DFT results

Task: estimate the ωB97X-D3(BJ) result for the gas-phase formation of SiH2Cl2 and SiH3Cl from SiHCl3 and SiH4 via ligand exchange.
Answer: molar activation entropy from infinitely separated reactants along the singlet reaction path at 1 bar and 298 K -130.0 J/(mol K) and zero-point energy correction to the activation enthalpy from separated reactants (singlet pathway) 6.3 kJ mol⁻¹